DFT results

r²SCAN gives TiTaMo2Ge2 (P4mm) a formation energy per atom of -0.30 eV per atom.
PBEsol gives tetragonal AuCuLa₁₀ (I4/mmm) a D(E) averaged from about 0.4 eV below to about 0.4 eV above E_F of 1.347 states/eV per atom.